At the r2SCAN level, Sn2GeSi7 (R3m) (remark: without LO-TO splitting) shows a top optical phonon of 490 cm-1.